Computed values

a-Te0.4S0.25Sb0.24Ge0.11 by DFT (r2SCAN) (remark: a learned potential made the glass) => total dielectric constant (electronic + ionic) 26.4
amorphous La55Al17Ta17Ti11 oxide by DFT (r2SCAN) (remark: a learned potential made the glass) => total dielectric constant (electronic + ionic) 21.0